formula & symmetry & system & method & surface energy [J/m2] \\
\hline
FeTaO4 & P21/c & (011) surface & r2SCAN+U & 0.84 \\